Formula; Symmetry; System; Functional; Result; lab value
Zn2SiO4; I-42m; -0.5% axial strain in the [001] direction; r2SCAN; "lattice parameter a 4.746 angstrom; cell length c 7.662 angstrom; ρ 4.289 g/cm^3; avg. NN distance rNN 1.730 angstrom; distance from zinc to the closest atom in its first coordination shell 1.974 angstrom; d_max from Zn to its first coordination shell 1.974 angstrom"; unstrained Zn2SiO4 (willemite, R-3): density 3.9 g/cm³
CaPbSe2; R-3m; -; r2SCAN; electron effective mass m* 0.24 m_0; -
AlCu6Mo; P4/mmm; at the lattice parameters of MoNi6Al; r2SCAN; "avg. NN distance rNN 2.490 angstrom; mean distance between the copper site and the 12 closest atoms 2.517 angstrom"; -
Al7P2As5; R3m; -; HISS; calculated band gap Eg 2.33 eV; -
CdAgCuSiSe2Te2; P1; -; r2SCAN; formation enthalpy -0.33 eV atom⁻¹; -
AcLaLi4K2As4; C2/m; +1% (001) biaxial strain, out-of-plane dimension fixed; HISS+SOC; calculated band gap Eg 1.61 eV; -
In2Pd; Fm-3m; -; rSCAN; "DOS within ~0.2 eV of EF 0.360 states/eV per atom; average Fermi velocity 12.25 10⁵ m/s"; -
Mg3MnSe4; P-42m; -; r2SCAN; "largest normal-mode wavenumber at the simulation cell's Brillouin-zone center 331.4 1/cm; max. atomic spin moment ms 4.462 μ_B"; -